Calculated properties

Within RPBE ΔSCF on r²SCAN+rVV10 geometries, a surface Ta atom (bonded to 5 N, and to F of the adsorbate; 0.6 Å below the adsorbate-free surface's top heavy atom; one of 4 alike) beside intact adsorbed MoF6 on clean (100) facet of the cubic polymorph of TaN (distorted structure) (coverage 0.65 × 10¹⁴ cm⁻²) (remark: its lab check passed, but had no case like this; the thin slab distorts; the surface is metastable, as it has a lower form; the slab is probably too thin, so it may be 0.4 eV off; at best metastable, as a reacted form is lower) is found to have a Ta 4f7/2 binding energy shift relative to the substrate peak of 0.06 eV.